| formula | case | theory | remark | initial-state C 1s ΔBE referenced to the defect-free host (1 atom, distance to defect center 3.0 Å, algebraic minimum over 2 nonequivalent sites at that distance) [eV] | mean C 1s BE shift vs. defect-free bulk in the initial-state approximation (2 atoms 3.0 Å from the defect centre, higher-valued of 2 groups at this distance) [eV] | initial-state ΔEB(C 1s) w.r.t. perfect crystal (avg. of 4 atoms at r = 3.1 Å from defect center, lower-valued of 2 site types at this r) [eV] | initial-state C 1s core-level shift (CLS, binding-energy scale) from pristine bulk for one atom in the shell 3.1 Å from the defect center, higher in value of the shell's 2 site classes [eV] | initial-state ΔEB(C 1s) w.r.t. perfect crystal (avg. of 3 atoms at r = 3.2 Å from defect center, lower-valued of 2 site types at this r) [eV] | initial-state C 1s core-level shift (CLS, binding-energy scale) from pristine bulk for one atom in the shell 3.2 Å from the defect center, higher in value of the shell's 2 site classes [eV] |
|---|---|---|---|---|---|---|---|---|---|
| 4H-silicon carbide | selenium-for-carbon substitution, 4H polytype, charge 0, on the C site with 4 Si at 1.88 to 1.90 Å | r2SCAN meta-GGA | such values missed their lab check | -0.16 | -0.10 | 0.24 | 0.28 | 0.31 | 0.34 |